Simulation summary

[harmonic transition-state theory on rev-vdW-DF2] splitting of surface-bound SiCl2 into surface-bound SiCl and one chlorine adatom on the silicon/titanium-terminated (131) face of C54 TiSi2 (a-axis shortest, c-axis longest) (remark: this method missed its lab check on barriers): log10 of the forward rate constant in s⁻¹ (200 °C) = 12.2, log10 of the forward rate constant in s⁻¹ (300 °C) = 12.3, log10 of the forward rate constant in s⁻¹ (400 °C) = 12.3, log10 of the backward rate constant in s⁻¹ (300 °C, per site at unit coverages) = 9.7, log10 of the reaction probability per collision from the gas (300 °C) = 0.0
[harmonic transition-state theory on rev-vdW-DF2] Ru(0001) surface reaction cyclo[CH2CH2CHCHCH]* → HCp* + H* (HCp = cyclopentadiene) (remark: this method missed its lab check on barriers): log10 of the forward rate constant in s⁻¹ (200 °C) = 10.8, log10 of the forward rate constant in s⁻¹ (300 °C) = 11.3, log10 of the forward rate constant in s⁻¹ (400 °C) = 11.6, log10 of the backward rate constant in s⁻¹ (300 °C, per site at unit coverages) = 5.9
[harmonic transition-state theory on rev-vdW-DF2] surface reaction CH2CCHCH(ads) + O(ads) → CH2CCHC(ads) + OH(ads) on Ir(111) (remark: this method missed its lab check on barriers): log10 of the forward rate constant in s⁻¹ (200 °C, per site at unit coverages) = 0.1, log10 of the forward rate constant in s⁻¹ (300 °C, per site at unit coverages) = 2.4, log10 of the forward rate constant in s⁻¹ (400 °C, per site at unit coverages) = 4.0, log10 of the backward rate constant in s⁻¹ (300 °C, per site at unit coverages) = 4.5
[harmonic transition-state theory on optB88-vdW//rev-vdW-DF2] surface dissociation step CH3CH2CH2* + * → CH3CH2CH* + H* on Al/Sc-terminated Al3Sc(111) (remark: the same calculation in rev-vdW-DF2 missed its lab check on barriers): log10 of the forward rate constant in s⁻¹ (200 °C) = 4.3, log10 of the forward rate constant in s⁻¹ (300 °C) = 5.8, log10 of the forward rate constant in s⁻¹ (400 °C) = 6.9, log10 of the backward rate constant in s⁻¹ (300 °C, per site at unit coverages) = 1.7
[harmonic transition-state theory on optB88-vdW//rev-vdW-DF2] CH2CHCH* ⟶ CHCHCH* + H* at the Si-terminated (011) facet of IrSi (lattice constants b < a < c) (remark: the same calculation in rev-vdW-DF2 missed its lab check on barriers): log10 of the forward rate constant in s⁻¹ (200 °C) = 6.1, log10 of the forward rate constant in s⁻¹ (300 °C) = 7.3, log10 of the forward rate constant in s⁻¹ (400 °C) = 8.2, log10 of the backward rate constant in s⁻¹ (300 °C, per site at unit coverages) = 8.6
[harmonic transition-state theory on rev-vdW-DF2] elementary step SiI2* + * → SiI* + I* on tetragonal WSi2(112) with Si termination (remark: this method missed its lab check on barriers; a pose with a barely broken bond is lower; the saddle is mainly another motion than the bond's breaking): log10 of the forward rate constant in s⁻¹ (200 °C) = 11.8, log10 of the forward rate constant in s⁻¹ (300 °C) = 11.9, log10 of the forward rate constant in s⁻¹ (400 °C) = 11.9
[harmonic transition-state theory on r²SCAN+rVV10//rev-vdW-DF2] the reaction CH3CCH* → CH2CCH* + H* on Ru/Si-terminated CsCl-type RuSi(110) (remark: the same calculation in rev-vdW-DF2 missed its lab check on barriers): log10 of the forward rate constant in s⁻¹ (200 °C) = 6.4, log10 of the forward rate constant in s⁻¹ (300 °C) = 7.4, log10 of the forward rate constant in s⁻¹ (400 °C) = 8.1, log10 of the backward rate constant in s⁻¹ (300 °C, per site at unit coverages) = 10.3, log10 of the reaction probability per collision from the gas (300 °C) = 0.0
[harmonic transition-state theory on RPBE//rev-vdW-DF2] reaction dmap* → CH3N(CH3)CHCH(CH3)O* + H* on Si-terminated NiSi2(111), dmap: 1-dimethylamino-2-propoxide (remark: the barrier may be too low, as DFT didn't follow the whole path): log10 of the forward rate constant in s⁻¹ (200 °C) = 4.5, log10 of the forward rate constant in s⁻¹ (300 °C) = 6.3, log10 of the forward rate constant in s⁻¹ (400 °C) = 7.5, log10 of the backward rate constant in s⁻¹ (300 °C, per site at unit coverages) = 8.4
[harmonic transition-state theory on RPBE//rev-vdW-DF2] *CH3CH → *CH3 + *CH on the Al-terminated (110) facet of Al3Ti: log10 of the forward rate constant in s⁻¹ (200 °C) = -1.1, log10 of the forward rate constant in s⁻¹ (300 °C) = 1.4, log10 of the forward rate constant in s⁻¹ (400 °C) = 3.2, log10 of the backward rate constant in s⁻¹ (300 °C, per site at unit coverages) = 1.2
[harmonic transition-state theory on RPBE//rev-vdW-DF2] the reaction AlH3Cl* + MoO2Cl* → MoHO2Cl* + AlH2Cl* on Mo(110) (remark: a bond is so stretched that an adsorbate may be little more than its pieces; the barrier may be far too high, as the path may not begin at the reactant's lowest pose; the path may not begin at the reactant's pose; only an estimate, as no saddle converged): log10 of the forward rate constant in s⁻¹ (200 °C, per site at unit coverages) = 2.4, log10 of the forward rate constant in s⁻¹ (300 °C, per site at unit coverages) = 4.2, log10 of the forward rate constant in s⁻¹ (400 °C, per site at unit coverages) = 5.5
[harmonic transition-state theory on r²SCAN+rVV10//rev-vdW-DF2] surface dissociation step CH3CH2CH3* + * → CH3CHCH3* + H* on N/Ti-terminated TiN(100) (remark: the same calculation in rev-vdW-DF2 missed its lab check on barriers): log10 of the forward rate constant in s⁻¹ (200 °C) = -2.3, log10 of the forward rate constant in s⁻¹ (300 °C) = 0.2, log10 of the forward rate constant in s⁻¹ (400 °C) = 1.9, log10 of the backward rate constant in s⁻¹ (300 °C, per site at unit coverages) = 7.0, log10 of the reaction probability per collision from the gas (300 °C) = -11.7
[harmonic transition-state theory on r²SCAN+rVV10//rev-vdW-DF2] amidine formation on Rh(111) via Me-amd(ad) + CH3OH(ad) → HMe-amd(ad) + CH3O(ad), HMe-amd: N,N'-dimethylacetamidine, Me-amd: N,N'-dimethylacetamidinate (remark: the same calculation in rev-vdW-DF2 missed its lab check on barriers; the slab's lower magnetic state isn't used): log10 of the forward rate constant in s⁻¹ (200 °C, per site at unit coverages) = 10.3, log10 of the forward rate constant in s⁻¹ (300 °C, per site at unit coverages) = 10.3, log10 of the forward rate constant in s⁻¹ (400 °C, per site at unit coverages) = 10.3, log10 of the backward rate constant in s⁻¹ (300 °C, per site at unit coverages) = 10.9
[harmonic transition-state theory on rev-vdW-DF2] reaction Ta(N(CH3)2)(NH2)* + H* → Ta(NH2)* + HN(CH3)2* on N-terminated ε-TaN(10-11) (remark: this method missed its lab check on barriers): log10 of the forward rate constant in s⁻¹ (200 °C, per site at unit coverages) = -11.3, log10 of the forward rate constant in s⁻¹ (300 °C, per site at unit coverages) = -7.0, log10 of the forward rate constant in s⁻¹ (400 °C, per site at unit coverages) = -4.0, log10 of the backward rate constant in s⁻¹ (300 °C, per site at unit coverages) = 2.9
[harmonic transition-state theory on r²SCAN+rVV10//rev-vdW-DF2] reaction CCN(a) → C2(a) + N(a) on δ-Ni2Si(100), Ni termination, b < a < c axis convention (remark: the same calculation in rev-vdW-DF2 missed its lab check on barriers): log10 of the forward rate constant in s⁻¹ (200 °C) = -5.2, log10 of the forward rate constant in s⁻¹ (300 °C) = -2.1, log10 of the forward rate constant in s⁻¹ (400 °C) = 0.1, log10 of the backward rate constant in s⁻¹ (300 °C, per site at unit coverages) = -2.1
[harmonic transition-state theory on optB88-vdW//rev-vdW-DF2] the reaction Si2Cl6* → SiCl2SiCl3* + Cl* on Si-terminated tetragonal MoSi2(112) (remark: the same calculation in rev-vdW-DF2 missed its lab check on barriers; the saddle is mainly another motion than the bond's breaking): log10 of the forward rate constant in s⁻¹ (200 °C) = 8.9, log10 of the forward rate constant in s⁻¹ (300 °C) = 9.5, log10 of the forward rate constant in s⁻¹ (400 °C) = 9.9, log10 of the backward rate constant in s⁻¹ (300 °C, per site at unit coverages) = -4.1, log10 of the reaction probability per collision from the gas (300 °C) = -1.5
[harmonic transition-state theory on r²SCAN+rVV10//rev-vdW-DF2] C2H2* dissociation to CHC* + H* over O-precovered (13.7 nm⁻²), Al-terminated θ-CuAl2(001), lateral cell area: 1.46 nm² (remark: the same calculation in rev-vdW-DF2 missed its lab check on clean surfaces' barriers; the surface itself rearranges; the layer rearranges into a lower form than its reference; an adsorbed state may be short-lived; the layer has a lower arrangement that the search missed; counts from the reactant's rearranged layer; may include a further rebuilding of the surface): log10 of the forward rate constant in s⁻¹ (200 °C) = -7.0, log10 of the forward rate constant in s⁻¹ (300 °C) = -3.4, log10 of the forward rate constant in s⁻¹ (400 °C) = -0.9